Benchmark for β-NH4LiSO4 (Pna21)

Density. Calculations give 1.92 g/cm³ with r2SCAN. In the lab it is 1.896 g/cm³ (II, 298 K, X-ray).